Simulation summary

hydroxylated m-HfO2(-111) termination (per nm²: 2.3 terminal OH, 2.3 μ-OH, 2.3 H2O), surface Hf atom (bonded to 6 O, and to F of the adsorbate; 2.0 Å below the adsorbate-free surface's top heavy atom; one of 2 alike) beside intact adsorbed MoF6, coverage = 0.76/nm2; r²SCAN ΔSCF on r²SCAN+rVV10 geometries (remark: its lab check passed, but had no case like this; a bond of the surface opens; less sure for a transition metal in a compound); hafnium 4f7/2 core-electron binding energy shift (ΔCEBE) from the same level in the substrate 0.27 eV; Hf 4f7/2 initial-state shift vs. the substrate line 0.08 eV; final-state (screening) contribution to the Hf 4f7/2 binding energy shift from the substrate line 0.19 eV